First-principles data

r2SCAN+rVV10 gives a surface W atom (bonded to 2 H and 10 W; level with the adsorbate-free surface's top heavy atom) beside reacted H2Se (split into Se (on W) and 2 × H (on W)) on bare (110)-oriented tungsten surface (coverage = 0.88/nm2) (remark: other products may be lower) a distance from W to its nearest bonded H neighbour of 2.03 Å, a maximum W–H bond length of 2.07 Å, a W-W bond length (min) of 2.69 Å and a maximum W–W bond length of 3.19 Å.

RPBE//rev-vdW-DF2 gives cyclo[C(CO)CHCHCHCH] adsorbed on Pt(111) (remark: the same calculation in rev-vdW-DF2 missed its lab check on binding energies) a harmonic ΔG_ads at 200 °C, 10 Pa of 0.08 eV, a harmonic ΔG_ads at 300 °C, 10 Pa of 0.39 eV and a harmonic ΔG_ads at 400 °C, 10 Pa of 0.70 eV.

HSE06 on r2SCAN+rVV10 geometries gives polar orthorhombic ZrO2 (space group Pca2₁) (epitaxially strained to the (011) plane of the polar phase at -1% biaxial strain, in its own lowest-energy orientation) (remark: not checked against measurements) a shift of the highest occupied level from its position in the polar Pca2_1 film, using anion alignment of 0.00 eV and a conduction band edge relative to that of the polar Pca21 film, with levels aligned at the anions of 0.00 eV.

HSE predicts that a-Ga2O3:H_i (structure 3, 180 atoms per cell) (remark: a learned potential made the glass; the activation energy is too high, to judge by measurements) has an effective long-range hopping barrier with the deepest site as energy zero, charge +1 of 1.06 eV.

PBEsol on rescaled r2SCAN geometries gives the V_Ti–F complex in Ti2AlC (P6_3/mmc, no. 194) (F coordinated by 3 Ti, one Al displaced from its lattice site onto the Ti sublattice, vacancy formation energy included, referenced to F2 gas and elemental Ti) (remark: not checked against measurements) a solution energy E_sol excluding zero-point energy of -0.27 eV and a heat of solution with the ZPE correction calculated in r2SCAN of -0.24 eV.

r2SCAN+rVV10 predicts that an isolated Bi adatom at a close-packed step edge of Nb(110) (remark: this method missed its lab check on metal adatoms; the slab's magnetism may be an artefact) has an adsorption energy at the step foot, relative to the free atom (negative = bound) of -4.938 eV.

r²SCAN predicts that Mn in place of Si at the coincidence heterointerface of tetragonal MoSi2(110) and Si-terminated zinc-blende (3C) SiC(111) (one impurity atom per 0.71 nm², near-coincidence match of 4:9 surface cells, in-plane rotation 0.1°, misfit accommodated by straining SiC -2% and -2.3%) (remark: this method missed its lab check; an idealized interface, with no sites tried inside the SiC; includes a transfer of charge that parted faces wouldn't have) has a change in ideal work of separation per segregant atom, Rice-Wang thermodynamic model, segregant on the SiC fracture surface (negative if embrittling) of 0.71 eV and a change in work of separation per unit area, solute on the SiC fracture surface of 0.16 J/m2.

RPBE//rev-vdW-DF2 predicts that the reaction Al(acac)(CH3)2* → Al(acac)(CH3)* + CH3* on Al/Cu-terminated θ-CuAl2(101) (acac: acetylacetonate) has a transition-state energy referenced to the vapour-phase reactant of 1.34 eV.

r2SCAN+rVV10 predicts that the etch step *Ga + *SbH2 + HCl(g) → *Ga-Cl + SbH3(g) (HCl turning SbH2 into SbH3; once the site has reacted with 2 HCl) on clean GaSb(110) surface (cell area 1.58 nm²) (remark: the saddle covers only a later part of the step; so low a frequency is only rough) has a lower bound on the wavenumber of the unstable (imaginary) mode at the TS of 179 1/cm.

ωB97M-V//ωB97X-D3(BJ) gives the gas-phase ligand-exchange reaction VCl4 + SiH3N(CH3)2 → V(N(CH3)2)Cl3 + SiH3Cl (remark: not checked against measurements) a heat of reaction ΔH at 298 K of -58.1 kJ mol⁻¹, a molar Gibbs energy change on reaction at 100 °C and a pressure of 1 bar of -59.8 kJ mol⁻¹, a molar Gibbs energy change on reaction at 200 °C and a pressure of 1 bar of -60.0 kJ mol⁻¹, a molar Gibbs energy change on reaction at 300 °C and a pressure of 1 bar of -60.2 kJ mol⁻¹ and a molar Gibbs energy change on reaction at 400 °C and a pressure of 1 bar of -60.4 kJ mol⁻¹.

HSE gives Cr on the Hf site (Cr_Hf) in HfZrO4 (HZO) (Pc, no. 7) (polar orthorhombic phase, Hf and Zr in alternate (001) planes, charge -1, spin 3/2, about C1 symmetry, nucleus: Zr with 7 O at 2.04 to 2.27 Å, 3.36 Å from the atom with the most spin) (remark: not checked against measurements) a ⁹¹Zr quadrupole coupling constant C_Q of -22.1 MHz and a nuclear quadrupole coupling asymmetry η of 0.66.

r2SCAN ΔSCF on r2SCAN+rVV10 geometries predicts that an F atom (bonded to Si of the surface) of reacted hexafluorobutadiene (split into C2F3 (on N and Si), C2F2 (on N and Si) and F (on Si)) on pristine β-Si3N4(0001) (coverage = 0.67/nm2) (remark: its lab check passed, but had no case like this; the surface is metastable, as it has a lower form; other products may be lower) has a F 1s core ionization energy (relative to the vacuum level of the surface with no adsorbate, calibrated using one experimental peak) of 691.53 eV.